Computed values

crystal	space group	system	theory	remark	result
monoclinic HfO2	-	magnesium–tantalum defect pair (Mg_Hf–Ta_Hf)	HSE06	-	pair binding energy (positive = bound) for Fermi energy at mid-gap 0.60 eV; pair binding energy (positive = bound) for Fermi energy at the conduction band edge -0.32 eV; pair binding energy (positive = bound) for neutral defects 3.35 eV
α-Al2O3	R-3c	carbon–carbon defect pair (C_Al–C_Al)	r²SCAN	C_Al–C_Al(-4) may not be converged; the host may rearrange around C_Al(-3)	pair binding energy (positive = bound) for C_Al′′′ + C_Al′ ⇌ (C_Al-C_Al)′′′′ 4.53 eV
α-quartz SiO2	-	carbon–gallium defect pair (C_O–Ga_Si)	r²SCAN	C_O–Ga_Si(+1) has rearranged away from the named sites; C_O–Ga_Si can rearrange into a lower defect	pair binding energy (positive = bound) for C_O•• + Ga_Si′ ⇌ (C_O-Ga_Si)• 4.27 eV
monoclinic ZrO2	P2_1/c	aluminum–carbon defect pair (Al_Zr–C_O)	r²SCAN	-	pair binding energy (positive = bound) for Al_Zr′ + C_O••• ⇌ (Al_Zr-C_O)•• 2.42 eV; pair binding energy (positive = bound) for Al_Zr′ + C_O•• ⇌ (Al_Zr-C_O)• 2.14 eV; pair binding energy (positive = bound) for Al_Zr′ + C_O′′ ⇌ (Al_Zr-C_O)′′′ -0.41 eV
β-Ga2O3	C2/m	Al on Ga's site next to a vacancy of O	PBE0	-	pair binding energy (positive = bound) for Al_Ga× + V_O× ⇌ (Al_Ga-V_O)× -0.13 eV